r2SCAN run on CsAuF6 (space group R-3m), +0.5% biaxial strain in the (0001) plane finished: ΔE vs. the undeformed cell = 0.114 meV/atom, average of the two in-plane principal stresses (tension taken as positive) = 0.194 GPa
PBEsol run on chalcopyrite InCuSe2, +1.6% uniaxial strain along [110], other dimensions held finished: ΔE vs. the undeformed cell = 1.868 meV/atom, uniaxial normal stress (compression negative) = 1.547 GPa